Computed values

r2SCAN+rVV10 gives FE PbTiO3 (tetragonal, P4mm, (001) orientation) between the Ni-terminated faces of two NiAl(001) electrodes shorted together (thickness 16 cation planes, TiO2 at the lower interface and PbO at the upper, CsCl-type NiAl electrodes at the film's in-plane lattice constant, abrupt interfaces, one domain, P↑ pointing at the top interface, planes counted from the bottom, the interface P points away from) (remark: not checked against measurements) an electronic density of states D(EF) in cation layer 13 of 0.0011 per eV per cation, an electronic density of states D(EF) in cation layer 14 of 0.0056 per eV per cation, an electronic density of states D(EF) in cation layer 15 of 0.018 per eV per cation and an electronic density of states D(EF) in cation layer 16 of 0.15 per eV per cation.